First-principles data

Formula	Symmetry	Case	Method	Result
TlMnSbI6	P312	neutral Li interstitial, 27-atom cell	DFT (PBEsol)	total spin moment m_s of the cell 14 μB; largest local spin magnetic moment μ_spin 4.388 μB
LaPt2Au2	No. 71	-	vdW-DF	V/N 22 A^3/atom
ReSi5N8	No. 1	far configuration	WC	total spin moment m_s of the cell 2 μB; largest local spin magnetic moment μ_spin 0.393 μB
Ce2Pt5RhB2	No. 139	-	DFT (PBEsol)	net magnetic moment μ 0.1 μ_B/atom
VO	No. 129	(1 0 0) slab, film 12.6 angstroms in thickness	DFT (r2SCAN)	density of states within about 0.2 eV of the Fermi energy 0.427 states/eV per atom
MnGeCl4	C2/m	sheet, 2 layers	r2SCAN+rVV10	average distance from each atom to its closest neighbor 2.560 Å; thickness t measured between outermost atomic centres 8.698 Å; average layer-to-layer distance 5.816 Å
PtTe5	-	(100) slab, around 10 angstroms thick, outermost tellurium swapped out for sulfur	DFT (r2SCAN)	density of states within about 0.2 eV of the Fermi energy 0.380 states/eV per atom
Cu2CoSiO5	No. 12	-	r2SCAN+rVV10	computed maximum gap around the Fermi energy 0.426 eV; computed ε(lowest unoccupied) − ε(highest occupied) 0.426 eV